Simulation summary

Formula & Space group & Theory & Density of states within about 0.4 eV of the Fermi level [states/eV per atom] & Spin polarisation near the Fermi level [%] & Largest spin moment on one atom [μB] \\
\hline
trigonal Ti2VMoS8 & P3m1 & PBE+D3(BJ) & 0.302 & -7.06 & 0.751 \\